First-principles data

1. InSi5 (space group P4/mmm): PBEsol bulk modulus 66 GPa
2. Ag9Pt (space group P4/mmm, #123): GFN1-xTB (tight binding) lowest zone-center optical phonon frequency (negative if imaginary) 25.66 1/cm
3. MgMoN2 (space group P63/mmc), +2% biaxial strain in the (0001) plane: HSE06 calculated bandgap 0.84 eV
4. SrHN (space group I4mm, #107): RPA@r²SCAN formation energy -0.73 eV atom⁻¹
5. CsMgZn3Bi3 (space group Pmm2, #25): HSE06 calculated bandgap 0.00 eV
6. GaAl3BAs5 (space group R3m): GW (G0W0@r²SCAN) calculated bandgap 1.10 eV
7. Ta4AlW5 (space group P4/mmm, #123), -0.5% equibiaxial strain in (001): r²SCAN density of states within about 0.2 eV of the Fermi energy 0.674 states/eV per atom, strain energy 1.104 meV per atom, average in-plane stress (tensile positive) -1.977 GPa
8. LaIrGa3 (space group I4mm, #107), constrained to the LaNiGa3 lattice: MACE-MPA-0 (machine-learned potential) (remark: without LO-TO splitting) top zone-centre optical mode 240 1/cm